Computed values

Crystal; Space group; Method; Remark; Excess enthalpy over a mechanical mixture of P4mm RuPtCuAl6 and P4mm RuPtAgAl6 [meV/atom]
Ru2Pt2CuAgAl12; I4mm; r2SCAN meta-GGA; doubtful: the cell and its end members may not have kept one structure; -0.110